First-principles data

| formula | space group | functional | net magnetic moment μ [Bohr magnetons per atom] |
|---|---|---|---|
| KAgPb3 | I4mm | DFT (LDA) | 0.00 |